DFT results

r2SCAN meta-GGA run on monoclinic Sc3NiSi3 (C2/m, no. 12) finished: nearest-neighbour Ni–Si distance = 2.29 angstrom, shortest Si–Si distance = 2.43 angstrom, nearest-neighbour Sc–Si distance = 2.73 angstrom